Computed values

We ran r2SCAN on tetragonal MnK3Cl5 (#140) (ferromagnetic configuration) and found that its magnetic moment is 0.56 μB/atom.

When tetragonal Cu2PtMn (#123) is calculated with r2SCAN, the magnetic moment is 1.17 μB/atom.

We ran rSCAN on orthorhombic MnIr5Ta2 (#38) and found that its magnetic moment is 0.41 μB/atom.

When tetragonal FeCrTa2 (#131) is calculated with revTPSS, the magnetic moment is 0.05 μB/atom.